DFT results

HISS gives near-interface N_O in an a-SiO2/a-InGaZnO4 stack (a-SiO2 side, 5.5 Å from interface 1, site with 2 Si nearest neighbors) (remark: one site in one model; not converged with the cell's size; the same calculation in HSE06 missed its lab check) an E_t − E_v (+2/0), a-InGaZnO4 of 1.77 eV.